crystal & symmetry & system & theory & remark & result \\
\hline
SiGe (F-43m) with Cd on 6.25% of the Si sites (1.5×10²¹ cm⁻³) & - & ordered alloy, periodic array of neutral dopants, at the undoped r2SCAN lattice, no spin-orbit coupling & TASK on r²SCAN geometries & not checked against measurements & Fermi level position below the valence band maximum of the undoped host at the same hole concentration with a jellium background 0.739 eV \\
amorphous InGaZnO4 with 6.9 OH per nm² & - & band of the O-H stretch of hydrogen-bonded OH bonded to Ga and In (one mode per cell) at the reacting site after the step O-H* + O-MoO2Cl* → (O)2MoO2* + HCl (earlier: MoO2Cl2 binds at O-H and loses Cl as HCl), 1.2 nm² cell & r²SCAN+rVV10 & one small patch, and a learned potential made the glass; the product may have lower forms & mean bond length ⟨r⟩ of the stretching bonds 0.981 Å; Cartesian interatomic force constant along the bond 41.6 eV/Å²; H···O hydrogen-bond length 1.92 Å \\
ligand redistribution WOF$_{4}$(g) + In(CH$_{3}$)$_{3}$(g) → WO(CH$_{3}$)F$_{3}$(g) + In(CH$_{3}$)$_{2}$F(g) & - & - & transition-state theory with Eckart tunneling on PW6B95-D3(BJ)//ωB97X-D3(BJ) & not checked against measurements & log10 k at 100 °C (high-pressure limit, k in cm³ molecule⁻¹ s⁻¹) -16.2; log10 k at 200 °C (high-pressure limit, k in cm³ molecule⁻¹ s⁻¹) -16.0; log10 k at 300 °C (high-pressure limit, k in cm³ molecule⁻¹ s⁻¹) -15.8; log10 k at 400 °C (high-pressure limit, k in cm³ molecule⁻¹ s⁻¹) -15.6 \\
C_i near the SiO$_{2}$/4H-SiC(0001) and (000-1) interfaces (structure model 3) & - & 0.6 Å into the amorphous SiO2 from interface 2, the C face, (000-1), of 4H-SiC against SiO2, bonded to 1 C + 1 O at charge +2, bonded to 1 C + 1 H + 1 O + 1 Si at charge -2 & HISS & one site in one model; includes a wider rearrangement of the stack; the defect moves or rebonds away from this site; a charge may be bound only by the small cell; the same calculation in HSE06 missed its lab check & defect effective U parameter centered on charge state -1 -1.02 eV \\
TiSi2 & Cmcm & W on Si's site, the lowest of the inequivalent sites & RPBE on r²SCAN geometries & not checked against measurements & solution energy of W relative to bulk W and bulk Si 1.70 eV \\
4H-silicon carbide & - & complex formed by a boron-on-carbon substitution and a vanadium-on-silicon substitution, 4H polytype, charge -1, spin 1/2, on the quasi-cubic site of C and the quasi-cubic site of Si, about Cs symmetry, nucleus: Si with 3 C at 1.90 to 1.92 Å and 1 B at 1.92 Å, 3.21 Å from the atom with the most spin, mean of 2 alike & DD-PBE0 on HSE06 geometries & a mean over unlike nuclei or directions; sensitive to the k-mesh; the isotropic part lacks core polarization & isotropic HFCC of ²⁹Si -35.1 MHz; ²⁹Si anisotropic HFCC A$_{aniso}$ (A∥ = A$_{iso}$ + 2A_aniso) -1.61 MHz \\
YAG (Y3Al5O12) & Ia-3d & Ir on Y's site & r2SCAN meta-GGA & - & minimum Ir–O interatomic distance in charge state +2 2.15 Å; distance of the Ir atom from the lattice site, charge +2 0.01 Å; minimum Ir–O interatomic distance in charge state -1 2.05 Å; distance of the Ir atom from the lattice site, charge -1 0.95 Å; minimum Ir–O interatomic distance in charge state -2 2.07 Å; distance of the Ir atom from the lattice site, charge -2 1.04 Å \\
β-gallium oxide & No. 12 & $\mathrm{F_{O}}$–$\mathrm{Fe_{Ga}}$ center, charge 0, spin 2, on the O site with 3 Ga at a mean 1.91 Å and the Ga site with 6 O at a mean 2.00 Å, about C1 symmetry, nucleus: O with 3 Ga at 1.84 to 2.03 Å and 1 Fe at 2.13 Å, 2.13 Å from the atom with the most spin & PBEsol on HSE06 geometries & - & a$_{iso}$(¹⁷O) -11.4 MHz; anisotropic ¹⁷O hyperfine coupling constant b (A∥ = a + 2b) -2.71 MHz; ∫(ρ↑ − ρ↓) dV over the atom's Voronoi cell 0.064 electrons \\
aqueous AlF$_{2}$(H$_{2}$O)-NHAl(OH)$_{2}$(H$_{2}$O) + H$_{3}$PO$_{4}$ reaction (Al–N cleavage, AlN cluster model) & - & 3 further explicit waters, etchant at 1 mol/L, a path on which the metal first binds the new group & ωB97M-V/C-PCM//B3LYP-D4 & this method missed its lab check; includes the metal's uptake of water; the metal may hold too few waters; forms with a further bridge, which can be much lower, were left out & reactant-complex free energy at 25 °C, referenced to the free reactants -20.4 kJ mol⁻¹; ΔG of TS1 for Al-O bond formation at 25 °C with respect to the separate reactants -16.2 kJ mol⁻¹; G$_{rel}$ of the intermediate after coordination of a new non-water ligand to the metal and before bond cleavage (25 °C, reference: separated reactants) -57.8 kJ mol⁻¹; ΔG(separated reactants → product complex) at 25 °C -119.1 kJ mol⁻¹ \\
diamond cubic Si & Fd-3m & Se on Si's site next to Te on Si's site, net spin 0 μB at charge +2 and 1 μB at charge +1 & DD-r²SCAN & - & configuration coordinate displacement ΔQ for the +2/+1 transition 0.94 amu^½ Å; maximum ionic displacement between the +2 and +1 charge states 0.09 Å \\
BN & F-43m & Mg on B's site next to O on N's site, charge 0, atom: Mg with 1 O at 1.81 Å and 3 N at 1.82 Å, part of the defect & HSE06 ΔSCF on r²SCAN geometries & such values missed their lab check, which had only other elements; the frozen core may make Mg's shifts 10 to 20% too large & Mg 2p binding energy minus that of magnesium substituting for boron in charge state -1 1.45 eV \\
HZO (HfZrO$_{4}$) & No. 7 & $\mathrm{V_{O}}$–$\mathrm{H_{i}}$ center, on the O site with 2 Hf + 1 Zr neighbours at a mean 2.11 Å, net spin 0 μB at charge +3 and 1 μB at charge +2 & HISS & one charge is never the lowest (negative U); the pair isn't bound at some charges; this method missed its lab check & (3+/2+) thermodynamic transition level above the valence band edge 4.35 eV; (3+/2+) thermodynamic transition level below the conduction band edge 2.14 eV \\
the aqueous reaction HCl + Al(OH)2(NH2)(H2O) → NH3 + AlCl(OH)2(H2O) & - & undissociated molecules at 1 mol/L in pure water, no explicit solvent & LC-ωPBE-D3(BJ)/SMD//B3LYP-D4 & checked against only a few measurements & Δ$_{r}$G(25 °C) -8.8 kJ mol⁻¹ \\
reaction ZrI$_{4}$* + AlI$_{3}$* → AlI$_{4}$* + ZrI$_{3}$* on D0₂₃-structured ZrAl$_{3}$(110) with Al termination & - & - & harmonic transition-state theory on r²SCAN+rVV10//rev-vdW-DF2 & the same calculation in rev-vdW-DF2 missed its lab check on barriers; the path's real top is probably higher; only an estimate, as no saddle converged; further bonds break past the saddle & log₁₀(k$_{1}$/s⁻¹), forward step, per site with θ = 1 for each adsorbed reactant, T = 200 °C -1.8; log₁₀(k$_{1}$/s⁻¹), forward step, per site with θ = 1 for each adsorbed reactant, T = 300 °C 1.0; log₁₀(k$_{1}$/s⁻¹), forward step, per site with θ = 1 for each adsorbed reactant, T = 400 °C 2.9; log10 of the site-normalized backward rate constant in s⁻¹ at unit coverages, 300 °C 13.1 \\
amorphous Si$_{2}$N$_{2}$O surface with 1.7 NH$_{2}$/nm², 3.4 OH/nm² and 3.4 NH/nm² & - & etch step (*N)(*O)2SiF + HF(g) + NH3(g) → (*N)(*O)SiF2 + *OH + NH3(g) (HF breaking the Si-O back bond, with NH3 as the proton's relay), at the Si that starts bonded to F at 1.59, O at 1.62, O at 1.62 and N at 1.70 Å, whose 1.62 Å bond breaks, 1.18 nm² cell & r²SCAN+rVV10 & this method missed its lab check on barriers; a higher saddle may lie on the way; a proton is already shared or passed in the adsorbed state; its edge-sharing tetrahedra may be unusually reactive; one patch of a glass that a learned potential made; one site of one small amorphous model; the saddle covers only a later part of the step; the surface is metastable, as it has a lower form & energy barrier from the adsorbed reactants to the transition state 0.67 eV; overall activation barrier including desorption (largest uphill energy difference from any state to a later one) 1.25 eV \\
Y:HfO$_{2}$ in the antipolar Pbca phase, 12.5 cation% Y, with compensating V_O on 3.12% of O sites & - & clamped to the polar phase's (111) plane at -2% biaxial strain, in its own lowest orientation, one quasi-random Hf28Y4O62 cell & DFT-LDA & not checked against measurements & pseudocubic short-axis length 4.997 Å; intermediate-length cell edge in the pseudocubic setting 5.036 Å; long-axis lattice parameter of the pseudocubic cell 5.124 Å \\
reaction RhCp(CO)2* → RhCp(CO)* + CO* on Rh(100) & - & - & harmonic transition-state theory on r²SCAN+rVV10//rev-vdW-DF2 & the same calculation in rev-vdW-DF2 missed its lab check on barriers & base-10 logarithm of the reactive sticking coefficient at 300 °C 0.0 \\
amorphous oxide of In and Ga in the atomic ratio 1:2 & - & In atom (bonded to 6 O at 2.05 to 2.38 Å), defect-free, quenched sample 4 & r2SCAN meta-GGA & such values missed their lab check, which had only other elements; a learned potential made the glass & C_Q (e²qQ/h) of ¹¹⁵In -205 MHz; quadrupolar asymmetry 0.56 \\
Ru(10$\bar{1}$0) with 6.5×10¹⁴ Cl/cm² on its terrace & - & etch step *RuOCl + *Cl → RuOCl2(g) (the Ru is an adatom, and takes Cl from the terrace), 0.92 nm² cell & transition-state theory on rev-vdW-DF2//r²SCAN+rVV10 & not checked against measurements; its electronic state is in doubt; r2SCAN+rVV10's magnetism here may be an artefact; the products lie above the transition state; the saddle may be that of another motion & log10 of the barrier-crossing rate constant in s⁻¹ at 25 °C 7.0; log10 of the barrier-crossing rate constant in s⁻¹ at 250 °C 9.7; log10 of the barrier-crossing rate constant in s⁻¹ at 600 °C 11.1 \\
antimonselite (antimony selenide) & - & $\mathrm{C_{Se}}$ center, on the 4c site with 3 Sb neighbours at a mean 2.87 Å & G₀W₀@r²SCAN + r²SCAN+rVV10 relaxation energies & not converged with the cell's size; not checked against measurements & (4+/2+) thermodynamic transition level above the valence band edge 0.39 eV \\
wurtzite GaN & P63mc & Mn on Ga's site next to S on N's site, in its lowest form at each charge & DD-r²SCAN & its two charges lie on unlike sites or axes; not checked against measurements & (+/0) thermodynamic transition level above the valence band edge 1.43 eV; pressure coefficient of the (+1/0) charge transition level with respect to the valence band edge 13 meV/GPa; rate of change with pressure of E$_{C}$ − E$_{T}$ for the (+1/0) level 25 meV/GPa \\
IrO$_{2}$(110)-supported Mo_3 cluster (bare support) & - & unreacted with the surface & RPBE & the same calculation in r2SCAN+rVV10 missed its lab check; may include a change of the surface itself; rests on an intact structure that is metastable against reacting with the surface; the thin slab distorts & energy of the non-flat (heaped or upright) geometry referenced to the flat-lying geometry 2.42 eV \\
Ga–O bond cleavage in the gallium silicate cluster model Ga(OH)$_{2}$(H$_{2}$O)–OSi(OH)$_{3}$ by aqueous H$_{2}$O$_{2}$ with the reagent's O–O bond left intact & - & 3 further explicit waters, etchant at 1 mol/L, a path on which the metal first binds the new group & ωB97M-V/SMD//B3LYP-D4 & this method missed its lab check; includes the metal's uptake of water; the metal may hold too few waters; forms with a further bridge, which can be much lower, were left out & INT3 ΔE$_{el}$ vs. isolated reactants (bond intact, new non-water group bound to the metal) -55.7 kJ mol⁻¹; E$_{el}$(TS4, Ga–O cleavage) − E$_{el}$(separated reactants) -42.1 kJ mol⁻¹; electronic energy of the post-reaction complex with respect to the separated reactants -51.4 kJ mol⁻¹ \\
a-In$_{2}$O$_{3}$ & - & In atom (bonded to 5 O; 3.52 Å from the defect) at interstitial H (charge -1; as a hydroxyl; nearest metals In at 2.5 Å, In at 2.7 Å, In at 2.9 Å, In at 2.9 Å and In at 3.1 Å) & r2SCAN meta-GGA & such values missed their lab check, which had only other elements; a learned potential made the glass; the structure isn't a minimum in HSE06; it may ionize in a larger cell; metals trap two of the electrons, and in HSE06 such forms are almost never as stable as charge +1 & C_Q (e²qQ/h) of ¹¹⁵In -159 MHz; quadrupolar asymmetry 0.41 \\
amorphous oxide of In and Zn in the atomic ratio 1:2 & - & In atom (bonded to 5 O at 2.10 to 2.20 Å), defect-free, quenched sample 6 & HSE06 on r²SCAN geometries & such values missed their lab check, which had only other elements; a learned potential made the glass; the sign means little, as η is near 1 & C_Q (e²qQ/h) of ¹¹⁵In 103 MHz \\
Mn-doped GaAs (F-43m, 6.9×10²⁰ cm⁻³, 3.12% of Ga sites substituted) & - & periodic array of neutral dopants, at the undoped r2SCAN lattice, site symmetry -43m, no spin-orbit coupling & r2SCAN meta-GGA & not checked against measurements & doping-induced valence-band-edge shift ΔE$_{v}$ for the lowest split component (majority spin) -0.528 eV; spectral weight, lowest split VBM level (majority spin) 18 %; ΔE on doping, 2nd-lowest split VBM level (majority spin) 0.242 eV; spectral weight of the next-to-lowest majority-spin level formed by the splitting of the top of the valence band 80 % \\
aqueous Ge(OH)$_{3}$-OGe(OH)$_{3}$ + H$_{3}$PO$_{4}$ reaction (Ge–O cleavage, GeO$_{2}$ cluster model) & - & 3 further explicit waters, etchant at 1 mol/L, an alternative to the lowest path found, associative path & r²SCAN-D4/SMD//B3LYP-D4 & this method missed its lab check & free energy of activation ΔG$_{act}$ (25 °C, max. rise from reactants or any prior minimum) 27.9 kJ mol⁻¹ \\
OH-terminated α-cristobalite SiO$_{2}$(101) with 4.9 single Si-OH groups per nm² & - & band of the torsion of OH bonded to Si (one mode per cell) at the reacting site after the step Ge-O-H* + Hf(NMe2)4 → Ge-O-Hf(NMe2)3* + HNMe2 (earlier: GeCl4 binds at O-H and loses Cl as HCl, then H2O replaces the grafted group's Cl with OH, releasing HCl (three times)), 1.6 nm² cell & DFT (PBEsol) & such values missed their lab check in r2SCAN+rVV10; the product may have lower forms & ν̃_harm 903 cm-1 \\
aqueous conversion of [Zr(C2H4NO2)(OH)2(H2O)3]⁺ (pentagonal bipyramidal, singlet, ligand bound by 1 amine N and 1 carboxyl O) to [Zr(C2H5NO2)(OH)3(H2O)2]⁺ (octahedral, singlet, ligand bound by 1 carboxyl O, protonated at amine N) & - & balanced by liquid water; ligand, in any protonation state: glycinate & ωB97M-V/SMD//B3LYP-D4 with no outer waters & not checked against measurements & standard free energy change ΔG° at 25 °C 4.2 kJ mol⁻¹ \\
short-circuited RuO$_{2}$(100)/Pca2_1-Hf$_{0.5}$Zr$_{0.5}$O$_{2}$(001)/RuO$_{2}$(100) heterostructure with each electrode terminated by its O plane & - & 8 cation planes thick, ordered alloy, rutile RuO2 strained to fit the film, abrupt single-domain model, polarization counted from cubic fluorite, with 1/2 O added for each outermost cation at its top interface, polarized away from the top interface, at the interface that the polarization points toward & r²SCAN+rVV10 & not checked against measurements; the film became distorted at an interface; the film reconstructed here & interfacial Zr–Ru contact density (Zr in the film, Ru in the electrode) 7.6 per nm²; shortest distance from a film zirconium atom to an electrode ruthenium atom 2.97 Å; average Zr(film)–Ru(electrode) bond length 3.25 Å \\
oxygen vacancy with an added chlorine atom near the interface of orthorhombic Hf$_{0.5}$Zr$_{0.5}$O$_{2}$(100) deposited on amorphous Al$_{2}$O$_{3}$ & - & 0.0 Å into the amorphous Al2O3 from interface 1 & HSE06 hybrid DFT & one site in one model; one charge is only metastable; this method missed its lab check & thermodynamic transition level (-2/-3) with respect to the valence band maximum of orthorhombic Hf$_{0.5}$Zr$_{0.5}$O$_{2}$ 5.84 eV \\
amorphous oxide of In and Zn in the atomic ratio 1:5 & - & O atom (bonded to 1 In and 3 Zn; 3.59 Å from the defect) at an O vacancy holding one H (charge +1; as H on metal; the missing O was bonded to 4 Zn; nearest metals Zn at 1.9 Å, Zn at 2.0 Å, Zn at 2.1 Å, Zn at 3.1 Å and Zn at 3.1 Å) & HSE06 on r²SCAN geometries & such values missed their lab check; a learned potential made the glass; the sign means little, as η is near 1 & nuclear quadrupole coupling constant C_Q of ¹⁷O -2.09 MHz \\